Compound	Symmetry	Method	Result
TiVRhGa	F-43m	r2SCAN meta-GGA	3d-projected electron count per Ti site in the occupied bands 2.9; Ti 3d-band center vs. VBM (occupied states) -2.60 eV; 3d-projected electron count per V site in the occupied bands 3.9; V 3d-band center vs. VBM (occupied states) -2.12 eV; 4d-projected electron count per Rh site in the occupied bands 8.3; Rh 4d-band center vs. VBM (occupied states) -3.56 eV
HgAlIO6	P-31c	r2SCAN meta-GGA	2p-projected electron count per O site in the occupied bands 5.0; O 2p-band center vs. VBM (occupied states) -2.79 eV
Ca2Rh3As4	Fmmm	r2SCAN meta-GGA	4d-projected electron count per Rh site in the occupied bands 8.3; normalized first moment of the occupied Rh 4d projected density of states about EF -3.08 eV; 4s-projected electron count per As site in the occupied bands 1.7; normalized first moment of the occupied As 4s projected density of states about EF -11.31 eV; 4p-projected electron count per As site in the occupied bands 3.7; normalized first moment of the occupied As 4p projected density of states about EF -3.64 eV
Cs2VPoSe2	C2/m	r²SCAN+rVV10	5p-projected electron count per Cs site in the occupied bands 6.0; Cs 5p-band center vs. VBM (occupied states) -8.64 eV; 3d-projected electron count per V site in the occupied bands 3.8; V 3d-band center vs. VBM (occupied states) -1.89 eV; 6p-projected electron count per Po site in the occupied bands 4.8; Po 6p-band center vs. VBM (occupied states) -1.30 eV
CaRh4As2	P42/mnm	r2SCAN meta-GGA	4d-projected electron count per Rh site in the occupied bands 8.3; normalized first moment of the occupied Rh 4d projected density of states about EF -2.71 eV; 4s-projected electron count per As site in the occupied bands 1.6; normalized first moment of the occupied As 4s projected density of states about EF -12.43 eV; 4p-projected electron count per As site in the occupied bands 3.6; normalized first moment of the occupied As 4p projected density of states about EF -4.79 eV
Cs3Dy3ZrS8	R-3m	r²SCAN+rVV10	5p-projected electron count per Cs site in the occupied bands 6.0; Cs 5p-band center vs. VBM (occupied states) -7.92 eV; 5d-projected electron count per Dy site in the occupied bands 1.8; 4d-projected electron count per Zr site in the occupied bands 2.5; 3p-projected electron count per S site in the occupied bands 4.9; S 3p-band center vs. VBM (occupied states) -1.59 eV
Y2VMoSi2C	Cm	r2SCAN meta-GGA	4d-projected electron count per Y site in the occupied bands 2.1; 3d-projected electron count per V site in the occupied bands 3.9; normalized first moment of the occupied V 3d projected density of states about EF -1.79 eV; 4d-projected electron count per Mo site in the occupied bands 5.3; normalized first moment of the occupied Mo 4d projected density of states about EF -2.43 eV; 3p-projected electron count per Si site in the occupied bands 3.0
Ag12Zn3In	P4/mmm	r2SCAN meta-GGA	4d-projected electron count per Ag site in the occupied bands 9.9; normalized first moment of the occupied Ag 4d projected density of states about EF -5.09 eV; 3d-projected electron count per Zn site in the occupied bands 10; normalized first moment of the occupied Zn 3d projected density of states about EF -7.72 eV; 5s-projected electron count per In site in the occupied bands 1.4; normalized first moment of the occupied In 5s projected density of states about EF -5.98 eV
Sc2WRh5B2	P4/mbm	r2SCAN meta-GGA	2p-projected electron count per B site in the occupied bands 2.5; normalized first moment of the occupied B 2p projected density of states about EF -4.80 eV
C14 CeOs2	P63/mmc	r2SCAN meta-GGA	5d-projected electron count per Ce site in the occupied bands 2.5; normalized first moment of the occupied Ce 5d projected density of states about EF -2.92 eV; 4f-projected electron count per Ce site in the occupied bands 1.1; normalized first moment of the occupied Ce 4f projected density of states about EF -1.02 eV; 5d-projected electron count per Os site in the occupied bands 6.8; normalized first moment of the occupied Os 5d projected density of states about EF -2.92 eV
Y8SiTe3Se3	R-3m	r²SCAN+rVV10	5p-projected electron count per Te site in the occupied bands 4.5; normalized first moment of the occupied Te 5p projected density of states about EF -4.28 eV; 4p-projected electron count per Se site in the occupied bands 4.5; normalized first moment of the occupied Se 4p projected density of states about EF -5.20 eV
Ba2Ag4Zn3Al	P-4m2	r2SCAN meta-GGA	3p-projected electron count per Al site in the occupied bands 2.9; normalized first moment of the occupied Al 3p projected density of states about EF -2.16 eV